Task: estimate the PBEsol result for a (11-20)-oriented surface of Sr2PdAl intermetallic [No. 160] (8.7 Å film).
Answer: surface energy 0.68 J m⁻²

Task: estimate the r2SCAN result for the (100) surface of Ag2In3 [P4/mbm] (11.2 Å film).
Answer: density of states within about 0.2 eV of the Fermi energy 0.359 states/eV per atom